Calculated properties

compound, symmetry, system, method, remark, formation energy [eV]
intermetallic Ca3Mg3In2, P-62m, "neutral In vacancy, relative to the pure elements, supercell of 24 atoms", DFT (LDA), doubtful: it includes the strain energy of another functional's geometry, 1.6
Ba2 F2 Fe2 O1 Se2, I4/mmm, "neutral F vacancy, relative to the pure elements, supercell of 36 atoms", DFT-PBEsol, -, 5.0
Zr2MoB6 (zirconium molybdenum boride), P6/mmm, "neutral interstitial B, relative to the pure elements, supercell of 27 atoms", LAK, doubtful: it includes the strain energy of another functional's geometry, 4.6
HfFe4Al, F-43m, "neutral Hf vacancy, 24-atom cell, from the pure elements", DFT (r2SCAN), doubtful, 4.0
LaFeRuGe2 (lanthanum iron ruthenium germanide), I-4m2, "neutral C interstitial defect, relative to the pure elements, supercell of 25 atoms", DFT (r2SCAN), "doubtful: the cells may be in different spin or electronic states, so their differences needn't come from the stated change", 1.4
Ca1 I1 Te1 Tl1, R3m, "neutral Te vacancy, relative to the pure elements, supercell of 28 atoms", DFT (LDA), doubtful: it includes the strain energy of another functional's geometry, 3.1
intermetallic Ca2Ni2Zn, Immm, "neutral Ni vacancy, relative to the pure elements, supercell of 40 atoms", DFT-PBEsol, -, 0.8
NiCo2Te4 (nickel cobalt telluride), I4_1/amd, "neutral Co vacancy, relative to the pure elements, supercell of 28 atoms", SevenNet-0 (machine-learned potential), -, 0.2
TiMo2GaC2 (titanium molybdenum gallium carbide), P6_3/mmc, "neutral antisite Ga on the C sublattice, relative to the pure elements, supercell of 48 atoms", hybrid DFT (HSE06), doubtful: it includes the strain energy of another functional's geometry, 4.3
intermetallic Mg2MnNi3, P6_3/mmc, "neutral Mn vacancy, relative to the pure elements, supercell of 36 atoms", DFT-PBEsol, -, 1.4
La3Pt2Si4, C2/m, "neutral La vacancy (site 1 of 2), 27-atom cell, from the pure elements", PET-MAD-S 1.6 (machine-learned potential), -, 4.1
intermetallic La2Cu4Zn3Ga, P-4m2, "neutral interstitial Ga, relative to the pure elements, supercell of 30 atoms", DFT-PBEsol, -, 0.5
intermetallic TiCo4Al5, P4/mmm, "neutral antisite Ti on the Co sublattice (site 2 of 2), relative to the pure elements, supercell of 40 atoms", rVV10, doubtful: it includes the strain energy of another functional's geometry, 2.3
Mg14CuAl, P-6m2, "neutral Al-on-Mg antisite (next to 1 Al, 1 Cu and 10 Mg), 48-atom cell, from the pure elements", DFT-PBEsol, -, 0.1
MgPt4PdSb, P4/mmm, "neutral Sb-on-Pt antisite, 28-atom cell, from the pure elements", revTPSS, doubtful: it includes the strain energy of another functional's geometry, 0.5
NiSb2 (nickel antimonide), Pa-3, "neutral Sb vacancy, Ni-rich limit, 24-atom supercell", hybrid DFT (HSE06), doubtful: it includes the strain energy of another functional's geometry, 1.9
Ca3Pd2In3Ge (calcium palladium indium germanide), P31m, "neutral interstitial Ca, relative to the pure elements, supercell of 27 atoms", r2SCAN+rVV10, doubtful: it includes the strain energy of another functional's geometry, 2.7
Ba2Pt6SnGe, C2/m, "neutral Ge interstitial, 30-atom cell, from the pure elements", BLYP, doubtful: it includes the strain energy of another functional's geometry, 1.2
HfZr3Se6Te2, P3m1, "neutral Se interstitial, 36-atom cell, from the pure elements", HSE06+D3(BJ), doubtful: it includes the strain energy of another functional's geometry, 1.3
Al4 In1 P4 Sb1, R3m, "neutral Sb vacancy, relative to the pure elements, supercell of 40 atoms", DFT-PBEsol, -, 2.3
CaCuO2 (calcium copper oxide), Cmcm, "neutral Cu vacancy, relative to the pure elements, supercell of 32 atoms", r2SCAN+D3(BJ)-ATM, doubtful, 1.1
intermetallic Cu9ZnGa2, P4/mmm, "neutral Zn vacancy, relative to the pure elements, supercell of 48 atoms", PET-OMat-S (machine-learned potential), -, 1.4
BaPd4SnP2, P4/mmm, "neutral P vacancy, 32-atom cell, from the pure elements", SevenNet-0 (machine-learned potential), -, 1.6
intermetallic Zr2Pd4ZnAl, P-3m1, "neutral Zn vacancy, relative to the pure elements, supercell of 72 atoms", hybrid DFT (HSE06), doubtful: it includes the strain energy of another functional's geometry, 1.5